compound & symmetry & case & method & result \\
\hline
BiPO4 & Cmcm & at 2 GPa & DFT-r2SCAN & distance from O to its farthest first-shell neighbor 1.548 Å; relative volume change -2.326 % \\
Ag3AlGa2O6 & C2/m & +2% uniaxial strain along [001] & DFT-r2SCAN & distance from O to its farthest first-shell neighbor 2.122 Å; average lateral strain -0.777 % \\